compound & symmetry & case & functional & remark & energy of formation [eV/atom] \\
\hline
HfCu6Sb & P4/mmm & - & N12 & - & 0.0 \\
TlAg$_{2}$BiCl$_{6}$ & R$\bar{3}$ & - & r2SCAN meta-GGA & - & -0.9 \\
K$_{2}$Ca$_{2}$SbBi & P4mm & - & PET-OMAD-S (machine-learned potential) & - & -0.8 \\
BaHfS$_{4}$ & C2/c & - & SevenNet-l3i5 (machine-learned potential) & - & -1.4 \\
Cd$_{2}$SiGeO$_{6}$ & R$\bar{3}$ & R-3 order with 100% unlike pairs & HSE06 hybrid DFT & - & -1.8 \\
Hf5WZn2 & I4/mmm & - & DFT-LDA & doubtful: it relaxed to a cell whose proportions differ from the given one's by over 8% & -0.1 \\
CaSiSe$_{3}$ & Pm$\bar{3}$m & - & GGA-PBEsol & - & -0.6 \\
Ti$_{2}$ReIr$_{2}$CoAl$_{2}$ & P$\bar{4}$m2 & - & r2SCAN meta-GGA & - & -0.8 \\